Calculations on orthorhombic AlTaO4 (aluminum tantalate) (Cmc21, orthorhombic) (shear strain of +6.75% between the [001] and [010] directions) with HSE03 yield a calculated VBM–CBM gap of 4.7 eV.

In experiments on ZnO (P63mc), the band gap is 3.2 eV (bulk). Calculations on B4 zinc oxide with PBE0@PBE yield a calculated VBM–CBM gap of 3.3 eV.

With GW (G₀W₀@PBE), we obtain for rhombohedral Cu3TaSe3S (R3m, rhombohedral) a calculated VBM–CBM gap of 2.3 eV.

Calculations on hexagonal Mo3SnS8 (P-6m2, hexagonal) with PBEsol (remark: doubtful: the gap is so narrow that the bands may be crossed or inverted) yield a calculated VBM–CBM gap of 0.0 eV.

With GW (G₀W₀@PBE), we obtain for monoclinic TaNbO5 (Cm, monoclinic) a calculated VBM–CBM gap of 3.5 eV.

Calculations on rhombohedral CuInAsCl (R3m, rhombohedral) with LDA yield a calculated VBM–CBM gap of 0.0 eV.

Calculations on trigonal ordered Cd0.5Zn0.5Te (P3m1, trigonal) with r2SCAN yield a calculated VBM–CBM gap of 1.1 eV.

With PBEsol, we obtain for monoclinic HfWO5 (C2, monoclinic) a calculated VBM–CBM gap of 2.4 eV.

With PBE, we obtain for rhombohedral ordered Mg0.4Zn0.6Se0.4Te0.6 (R3m, rhombohedral) a calculated VBM–CBM gap of 0.7 eV.

Calculations on orthorhombic Hg6SeTe5 (Cmmm, orthorhombic) with HSE06 yield a calculated VBM–CBM gap of 0.0 eV.

Calculations on TaNb3O8 (Cmmm) (+1% uniaxial strain along [001]) with PBEsol yield a calculated VBM–CBM gap of 0.0 eV.

Calculations on rhombohedral PbSnI6 (R3, rhombohedral) with PBE+D3 yield a calculated VBM–CBM gap of 0.5 eV.